DFT results

crystal  system  theory  adsorbate N–N bond length [Å]
N2 adsorbed on the Mo(110) surface precovered with 8.9 × 10^14 Cl atoms/cm²  A = 1.12 nm²  rev-vdW-DF2  1.10